Within DFT-r2SCAN, trigonal Au2Ti9C6Cl4 (space group P-31m) is found to have a volume per atom of 14.2 A^3/atom.
Within DFT-r2SCAN, rhombohedral Sc3O (space group R-3m) is found to have a volume per atom of 19.1 A^3/atom.